Simulation summary

At the DFT-PBEsol level, Al/P-codoped HfO₂ in the antipolar Pbca phase, 6.25 cation% Al and 6.25 cation% P (zero external stress, random alloy modelled by one Hf₂₈Al₂P₂O₆₄ SQS) (remark: not checked against measurements) shows an energy relative to the monoclinic phase of 98.1 meV per formula unit. At the DFT (LDA) level, (Ba, Mo)-codoped t-ZrO₂ (P42/nmc) with dopants on 6.25% and 6.25% of cation sites, respectively (zero external stress, random alloy modelled by one Zr₂₈Ba₂Mo₂O₆₄ SQS) (remark: the same calculation in r2SCAN+rVV10 missed its lab check; the monoclinic phase is strongly distorted) shows an energy relative to the monoclinic phase of -29.5 meV per formula unit.